Simulation summary

Crystal	Space group	Functional	Permittivity at 633 nm (ε1)	Permittivity at 633 nm (ε2)
rock-salt NbC	Fm-3m	r2SCAN	-1.9	9.8
SrNi<sub>5</sub>Ge<sub>3</sub>	Cmcm, #63	r2SCAN	-6.5	17
La4RuAg	F-43m	r2SCAN	-5.8	20
Zr<sub>10</sub>RhSnSb<sub>4</sub>	I422, #97	r2SCAN	-2.1	15
Fe<sub>2</sub>RhGe	F-43m, #216	r2SCAN	-8.6	25
MgAgCd2	Pmmn	r2SCAN	-23	35
Y<sub>2</sub>Ni<sub>2</sub>Te	P-6m2, #187	r2SCAN	4.4	12
La<sub>5</sub>RuTe<sub>4</sub>	I4/m, #87	r2SCAN+rVV10	10	5.4